First-principles data

low-density amorphous InGaZnO4 (4.75 g/cm³), Zn atom (bonded to 4 O; 3.74 Å from the defect) at interstitial H (charge -1; as a hydroxyl; nearest metals Ga at 2.4 Å, Zn at 2.6 Å, In at 2.8 Å, Zn at 3.3 Å and Zn at 3.4 Å) / LAK on r2SCAN geometries (remark: such values missed their lab check; a learned potential made the glass; metals trap two of the electrons, and in HSE06 such forms are almost never as stable as charge +1; includes a lasting rearrangement of the glass) / ⁶⁷Zn NMR quadrupolar coupling parameter C_Q: -9.7 MHz